Calculated properties

MgInCu4 [F-43m]
functional: DFT-r2SCAN
intrinsic resistivity at 300 K: 8.7 μΩ-cm

YPdAuAg [I-4m2]
functional: DFT-r2SCAN
in-plane ρ0 × λ (⊥ c): 13.40 10⁻¹⁶ Ω m²
c-axis resistivity–mean free path product: 16.52 10⁻¹⁶ Ω m²

ordered In0.8Al0.2P [Imm2, No. 44]
functional: mBJ
conduction-band effective mass: 0.15 mₑ

K6O2Se [P-31m]
functional: DFT-r2SCAN
conduction-band effective mass: 0.39 mₑ

Li3BrCl2 [Imm2, No. 44]
functional: GW (G0W0 from PBEsol)
theoretical energy band gap: 7.64 eV

Co4Al3Ti [Im-3m, No. 229]
functional: DFT-r2SCAN
ρ: 6.500 g/cc
mean NN distance: 2.473 Å
cell length a: 5.711 Å
average bond length from Ti to its 8 closest atoms: 2.473 Å
average bond length from Al to its 8 closest atoms: 2.473 Å

ordered SrMnSn0.25Ge0.75 [I4mm, No. 107]
functional: DFT-r2SCAN
remark: not the ground state; doubtful
E_form: -0.48 eV atom⁻¹

VW4C5 [P-6m2, No. 187]
functional: DFT-PBEsol
intrinsic resistivity at 300 K: 26.7 μΩ-cm

zincblende gallium mononitride [F-43m, No. 216]
functional: DFT-r2SCAN
average high-frequency dielectric constant: 5.505
n∞ (orientational average): 2.346
birefringence Δn (ne − no): 0.000
measured: electronic permittivity = 5.35 (zinc blende, single crystal, 300 K), refractive index = 2.25 (zincblende, at 1550 nm)

AlGaS2Se [Cm, No. 8], +0.5% isotropic strain within the (100) plane
functional: DFT (LDA)
wavenumber of the lowest-lying optical phonon at the Brillouin zone centre (negative if imaginary): 88.10 cm^-1

zinc-blende AlAs [F-43m], -1% biaxial strain in the (111) plane
functional: DFT-r2SCAN
strain energy: 2.512 meV atom⁻¹
direction-averaged in-plane stress σip (positive for tension): -1.784 GPa

Ba2OS [R-3m, No. 166]
functional: DFT-HSE06
volume per atom: 26.4 A^3/atom